Computed values

[PET-OMat-S (machine-learned potential)] Pd6SbTe2 (I4mm): elastic modulus C44 = 23.17 GPa, Poisson's ratio from the Hill-averaged bulk and shear moduli = 0.393, polycrystalline longitudinal sound velocity = 3.504 km s⁻¹, transverse acoustic velocity v_T in polycrystalline form = 1.473 km s⁻¹, θ_D from elastic constants = 184.1 K
[PET-OMat-S (machine-learned potential)] Ti₂Ta₂N₃ (I4/mmm): elastic modulus C44 = 140.1 GPa, Poisson's ratio from the Hill-averaged bulk and shear moduli = 0.261, polycrystalline longitudinal sound velocity = 6.835 km s⁻¹, transverse acoustic velocity v_T in polycrystalline form = 3.890 km s⁻¹, θ_D from elastic constants = 572.5 K
[MACE-MPA-0 (machine-learned potential)] Ca₂AgHgAs₂ (P-6m2): elastic modulus C44 = 18.53 GPa, Poisson's ratio from the Hill-averaged bulk and shear moduli = 0.346, polycrystalline longitudinal sound velocity = 3.073 km s⁻¹, transverse acoustic velocity v_T in polycrystalline form = 1.490 km s⁻¹, θ_D from elastic constants = 172.9 K
[PBEsol] CaLi2Ga (Fm-3m): elastic modulus C44 = 14.40 GPa
[PBEsol] CdHg₅SSe₅ (P3m1): elastic modulus C44 = 12.02 GPa, Poisson's ratio from the Hill-averaged bulk and shear moduli = 0.377, polycrystalline longitudinal sound velocity = 3.071 km s⁻¹, transverse acoustic velocity v_T in polycrystalline form = 1.363 km s⁻¹, θ_D from elastic constants = 150.2 K
[SevenNet-l3i5 (machine-learned potential)] ScGaF₆ (R-3): elastic modulus C44 = 41.24 GPa, Poisson's ratio from the Hill-averaged bulk and shear moduli = 0.015, polycrystalline longitudinal sound velocity = 4.433 km s⁻¹, transverse acoustic velocity v_T in polycrystalline form = 3.111 km s⁻¹, θ_D from elastic constants = 412.9 K
[SevenNet-l3i5 (machine-learned potential)] FePtPd₂ (P3m1): elastic modulus C44 = 29.77 GPa, Poisson's ratio from the Hill-averaged bulk and shear moduli = 0.370, polycrystalline longitudinal sound velocity = 4.362 km s⁻¹, transverse acoustic velocity v_T in polycrystalline form = 1.979 km s⁻¹, θ_D from elastic constants = 271.7 K
[PBEsol] Zr₃Pt₄As₄ (I-42m), lattice parameters set to Zr₃Pt₄Sb₄ values: elastic modulus C44 = 40.62 GPa, Poisson's ratio from the Hill-averaged bulk and shear moduli = 0.296, polycrystalline longitudinal sound velocity = 3.590 km s⁻¹, transverse acoustic velocity v_T in polycrystalline form = 1.931 km s⁻¹, θ_D from elastic constants = 226.5 K
[MACE-MPA-0 (machine-learned potential)] Al₅Pt₄Mn (P4/mmm): elastic modulus C44 = 71.96 GPa, Poisson's ratio from the Hill-averaged bulk and shear moduli = 0.345
[PET-OMat-S (machine-learned potential)] CuRuTa₂ (P4/mmm): elastic modulus C44 = 72.20 GPa, Poisson's ratio from the Hill-averaged bulk and shear moduli = 0.428
[PET-OMat-S (machine-learned potential)] CeIr₂P₂ (I4/mmm): elastic modulus C44 = 51.02 GPa, Poisson's ratio from the Hill-averaged bulk and shear moduli = 0.326, polycrystalline longitudinal sound velocity = 4.567 km s⁻¹, transverse acoustic velocity v_T in polycrystalline form = 2.321 km s⁻¹, θ_D from elastic constants = 305.6 K
[r2SCAN] ScCr₂AlO₆ (R3): elastic modulus C44 = 131.6 GPa, largest on-site spin moment = 2.592 Bohr magnetons, Poisson's ratio from the Hill-averaged bulk and shear moduli = 0.282, polycrystalline longitudinal sound velocity = 9.151 km s⁻¹, transverse acoustic velocity v_T in polycrystalline form = 5.044 km s⁻¹, θ_D from elastic constants = 780.3 K
[MACE-MPA-0 (machine-learned potential)] WAu8 (I4/mmm) (remark: doubtful: it relaxed to a cell whose proportions differ from the given one's by over 8%): elastic modulus C44 = 41.47 GPa, Poisson's ratio from the Hill-averaged bulk and shear moduli = 0.410, polycrystalline longitudinal sound velocity = 3.120 km s⁻¹, transverse acoustic velocity v_T in polycrystalline form = 1.217 km s⁻¹, θ_D from elastic constants = 157.4 K
[SevenNet-l3i5 (machine-learned potential)] W₅Mo₄Fe (P4/mmm): elastic modulus C44 = 59.67 GPa, Poisson's ratio from the Hill-averaged bulk and shear moduli = 0.390, polycrystalline longitudinal sound velocity = 4.879 km s⁻¹, transverse acoustic velocity v_T in polycrystalline form = 2.074 km s⁻¹, θ_D from elastic constants = 280.0 K
[PET-OMat-S (machine-learned potential)] CaCoNiSi₂ (I-4m2): elastic modulus C44 = 78.42 GPa, Poisson's ratio from the Hill-averaged bulk and shear moduli = 0.263, polycrystalline longitudinal sound velocity = 6.243 km s⁻¹, transverse acoustic velocity v_T in polycrystalline form = 3.542 km s⁻¹, θ_D from elastic constants = 473.9 K
[MACE-MPA-0 (machine-learned potential)] SrAg₄Ge₃ (P4/mmm): elastic modulus C44 = 20.37 GPa, Poisson's ratio from the Hill-averaged bulk and shear moduli = 0.338, polycrystalline longitudinal sound velocity = 3.562 km s⁻¹, transverse acoustic velocity v_T in polycrystalline form = 1.764 km s⁻¹, θ_D from elastic constants = 211.9 K